compound; space group; system; theory; remark; result
additional platinum atom in the amorphous Si₂N₂O matrix; -; total cell charge -1, mean over cells of the lowest-energy site; r2SCAN; a learned potential made the glass; "net Bader charge of Pt -0.78 e; net magnetic moment (spin) 1 μ_B"
orthorhombic titanium monosilicide (TiSi); Pnma; Pt_Ti; r2SCAN; -; "Pt Bader charge -1.06 e; μ(Pt) 0 μ_B; V_rel 0.2 Å³; minimum Pt-Si distance 2.48 Å; minimum Pt-Ti distance 3.14 Å"
cubic nickel disilicide (NiSi₂); Fm3̄m; platinum diffusing interstitially; r2SCAN; -; "Bader atomic charge of platinum in the transition-state configuration -1.66 e; Pt magnetic moment at the saddle point 0 μ_B; relaxation volume at the saddle point 20.7 Å³; minimum Pt-Si distance at the transition state 2.28 Å; minimum Pt-Ni distance at the transition state 2.50 Å"
an extra Pt atom in amorphous Ta40W35Si25; -; relaxed from the largest voids, mean over sites; r2SCAN; a learned potential made the glass; "net Bader charge on Pt in the relaxed resting position -1.77 e; volume of the Bader basin of Pt at its resting site 20.6 Å³; magnetic moment of Pt at rest 0 μ_B; d_min(Pt–X) at rest, X = any neighbouring atom 2.38 Å"
Nb2N; P-31m; interstitial Pt; r2SCAN; -; "Pt Bader charge -1.19 e; μ(Pt) 0 μ_B; V_rel 18.3 Å³; minimum Pt-Nb distance 2.45 Å; minimum Pt-N distance 2.66 Å"
bare (111)-oriented platinum surface; -; "surface Pt atom (bonded to 9 Pt, and to Si of the adsorbate; 0.2 Å above the adsorbate-free surface's top heavy atom) beside the adsorbed product of the step SiHMe3 → SiMe3* + H*, adsorbed at a surface density of 0.94 × 10¹⁴ per cm²"; r2SCAN on r2SCAN+rVV10 geometries; "the program warned about the relaxation's electronic state; the product may have lower forms"; "Bader atomic charge q(Pt) in the electronic ground state -0.52 e; Bader charge of Pt with the core hole (hole charge included) -0.40 e"
rock salt magnesium oxide; -; Pt_Mg, charge -2, atom: Pt with 4 O at 2.03 to 2.56 Å and 5 Mg at 2.34 to 2.60 Å, part of the defect; r2SCAN; -; ground-state q_Bader(Pt) -0.41 e
cubic Mo₃Al; Pm3̄n; platinum diffusion via vacancies, substituting for Mo, as a complex with a vacant Mo site; r2SCAN; -; "Bader charge of Pt in the lowest-energy configuration -1.83 e; Pt magnetic moment in the lowest-energy configuration 0 μ_B; relaxation volume in the lowest-energy state -5.0 Å³; closest Pt-Al contact in the lowest-energy structure 2.61 Å; closest Pt-Mo contact in the lowest-energy structure 2.64 Å"
hexagonal vanadium nitride (VN); P6̄m2; platinum diffusion via vacancies, substituting for N, as a complex with a vacant N site; r2SCAN; -; "Bader charge of Pt in the lowest-energy configuration -1.17 e; Pt magnetic moment in the lowest-energy configuration 0 μ_B; relaxation volume in the lowest-energy state 17.3 Å³; closest Pt-V contact in the lowest-energy structure 2.20 Å"
NbN; P-6m2; Pt migration by the interstitial mechanism; r2SCAN; -; "Bader atomic charge of platinum in the transition-state configuration -0.46 e; Pt magnetic moment at the saddle point 0 μ_B; relaxation volume at the saddle point 30.3 Å³; minimum Pt-N distance at the transition state 1.92 Å; minimum Pt-Nb distance at the transition state 2.31 Å"